Calculated properties

GGA-PBEsol predicts that TiCoCu2 (P4mm, #99) has an energy of formation of -0.12 eV/atom. PBE+D3(BJ) gives LiAuClI (Pmm2, #25) an energy of formation of -0.83 eV/atom. GGA-PBEsol predicts that Cu2CdWO4 (I4mm, #107) (pressure: 4 GPa) has a change in volume of -8.833 %. PBE+D3(BJ) predicts that trigonal tellurium (remark: doubtful) has an energy relative to the Pm-3m structure of -21.16 meV/atom. SevenNet-0+D3(BJ) (machine-learned potential) predicts that yttrium orthoaluminate (Imma, #74) has an energy of formation of -3.44 eV/atom. As measured, YAlO3 (perovskite, Pnma) has a formation enthalpy of -1813.4 kJ/mol (298 K). PET-OMat-S+D3(BJ) (machine-learned potential) gives HfZrSnS6 (P3m1, #156) ((0001) in-plane biaxial strain of +2.25%) an energy relative to the unstrained cell of 10.92 meV/atom and a mean in-plane stress, positive in tension of 3.364 GPa. PBE+D3(BJ) gives WMoS2Te2 (P-6m2, #187) ((0001) in-plane biaxial strain of +4.5%) a lattice constant a of 3.465 Å, a lattice constant c of 12.63 Å, a density of 7.571 g/cm³, a mean distance to the nearest neighbour of 2.601 Å, a shortest distance from W to its first shell of neighbours of 2.720 Å and a longest distance from W to its first shell of neighbours of 2.720 Å. PET-OMat-S (machine-learned potential) gives Cs2Ge2Br3I3 (Cm) (-3.6% biaxial strain in the (001) plane) an energy relative to the unstrained cell of 8.215 meV/atom and a mean in-plane stress, positive in tension of -0.911 GPa.